formula & symmetry & system & functional & remark & result \\
\hline
BiAl3O6 & R3 & - & DFT (PBE) & - & formation energy -2.39 eV/atom \\
hexagonal ordered W$_{0.5}$Mo$_{0.5}$Te$_{2}$ & P-6m2, #187 & - & DFT-LDA & - & volume per atom 23.8 Å^3/atom \\
MgSn2SSe2 & P-3m1 & - & r2SCANh & - & calculated energy band gap 0.60 eV \\
orthorhombic Co$_{3}$Pt$_{2}$Cu$_{3}$Al$_{8}$ & Pmm2, #25 & under biaxial strain of +1.2% in the (001) plane & DFT (PBEsol) & - & magnetic moment per atom 0.05 Bohr magnetons per atom \\
trigonal PdIr & P-3m1, #164 & - & MACE-MPA-0 (machine-learned potential) & - & volume per atom 14.9 Å^3/atom \\
hexagonal ZrN (zirconium(III) nitride) & P6$_{3}$/mmc, #194 & - & MS2 & - & electronic DOS in a window of about ±0.2 eV centered on the Fermi energy 0.268 states/eV per atom \\
ScTaInC & P63mc & -1.6% biaxial strain in the (0001) plane & DFT (PBEsol) & - & volume per atom 15.9 Å^3/atom \\
tetragonal MoAl$_{2}$ & I4/mmm, #139 & - & r2SCAN meta-GGA & without LO-TO splitting & highest optical phonon frequency at Γ 316 cm⁻¹ \\